Calculated properties

formula & symmetry & system & theory & work function [eV] \\
\hline
GaCu2CaGe (100) surface & Imm2, No. 44 & 12.0 Å thick layer & HSE03 & 3.42 \\
Sn2Pd4Ca3 (010) surface & C2/m, No. 12 & 4.5 Å thick layer & r²SCAN+SOC & 2.69 \\
Ni2PdZr2 & - & (100) thin film, ~10 Å thick, indexed on the ordered crystal's axes, outermost Ni replaced by Au & BEEF-vdW & 3.98 \\
AlZnNi4Hf2 (10-10) surface & P-3m1, No. 164 & 10.5 Å thick layer & r²SCAN+rVV10 & 3.91 \\